{"compound": "CaNi2Al intermetallic", "space_group": "No. 194", "system": "(0001) slab, no spin", "method": "DFT-r2SCAN", "surface energy [J m⁻²]": 1.07}